Calculated properties

[HSE06 on r2SCAN geometries] amorphous InZnO_x (In/Zn = 2/1), In atom (bonded to 6 O; to 5 O without the defect; 2.83 Å from the defect) at an O vacancy holding one H (charge +1; as H on metal; the missing O was bonded to 4 In; nearest metals In at 1.9 Å, In at 2.4 Å, In at 2.4 Å, In at 2.8 Å and Zn at 3.5 Å) (remark: such values missed their lab check, which had only other elements; a learned potential made the glass): ¹¹⁵In NQCC (C_Q) = 393 MHz
[HSE06 on r2SCAN geometries] amorphous InGaO_x (In/Ga = 3/1), In atom (bonded to 6 O at 2.16 to 2.28 Å), defect-free, quenched sample 5 (remark: such values missed their lab check, which had only other elements; a learned potential made the glass): ¹¹⁵In NQCC (C_Q) = 98 MHz
[HSE06 on r2SCAN geometries] amorphous In-Ga-Zn oxide (In:Ga:Zn = 3:2:1), In atom (bonded to 5 O; 3.56 Å from the defect) at an O vacancy (charge +2; the missing O was bonded to 4 In; nearest metals In at 2.3 Å, In at 2.4 Å, In at 2.6 Å, In at 2.7 Å and Ga at 3.3 Å) (remark: such values missed their lab check, which had only other elements; a learned potential made the glass; the structure isn't a minimum in HSE06): ¹¹⁵In NQCC (C_Q) = -207 MHz
[HSE06 on r2SCAN geometries] amorphous InGaO_x (In/Ga = 2/1), In atom (bonded to 6 O; 2.82 Å from the defect) at interstitial H (charge +1; as a hydroxyl; nearest metals In at 2.5 Å, In at 2.7 Å, In at 2.7 Å, In at 2.8 Å and In at 2.9 Å) (remark: such values missed their lab check, which had only other elements; a learned potential made the glass): ¹¹⁵In NQCC (C_Q) = 214 MHz